Simulation summary

With MACE-MPA-0 (machine-learned potential), we obtain for YAlO3 (Imma) (+1% biaxial strain in the (001) plane) an energy relative to the unstrained structure of 2.134 meV/atom and an average in-plane stress (tensile positive) of 3.233 GPa. Calculations on In2GaAl2P5 (R3m) (+1% biaxial (10-10) strain at constant perpendicular cell length) with PET-MAD-S 1.6+D3(BJ) (machine-learned potential) yield an energy relative to the unstrained structure of 2.532 meV/atom and an average in-plane stress (tensile positive) of 1.764 GPa. With PBE+rVV10L, we obtain for Ge3Si5 (P3m1) (-3% biaxial strain in the (0001) plane, other dimensions held) an energy relative to the unstrained structure of 27.43 meV/atom and an average in-plane stress (tensile positive) of -7.178 GPa. With CHGNet 0.3.0 (machine-learned potential), we obtain for a 2D sheet of SbVN2Cl2 (under an in-plane biaxial strain of -0.8%) an energy relative to the unstrained structure of 0.687 meV/atom and a mean in-plane 2D stress (positive = tensile) of -0.799 N/m. Calculations on NbCoPb (F-43m) (+4.5% equibiaxial strain in (110)) with PET-OMAD-S (machine-learned potential) yield an energy relative to the unstrained structure of 44.24 meV/atom and an average in-plane stress (tensile positive) of 8.534 GPa. Calculations on HfZr2TiO8 (I-4) (+1% equibiaxial strain in (110)) with SevenNet-l3i5 (machine-learned potential) yield an energy relative to the unstrained structure of -1.108 meV/atom and an average in-plane stress (tensile positive) of -0.817 GPa. Calculations on rhombohedral antimony (R-3m) (-3% equibiaxial strain in (10-10)) with PBE yield an energy relative to the unstrained structure of 10.57 meV/atom and an average in-plane stress (tensile positive) of -1.936 GPa. Calculations on Ge2BiSbTe5 (R3m) (+1.6% equibiaxial strain in (0001)) with LDA yield an energy relative to the unstrained structure of 3.898 meV/atom and an average in-plane stress (tensile positive) of 1.285 GPa.